Calculated properties

Ge5Si3 (R3m), B substituting for Si (site 1 of 3), 1 in 12 by PET-MAD-S 1.6 (machine-learned potential) => substitution energy 0.71 eV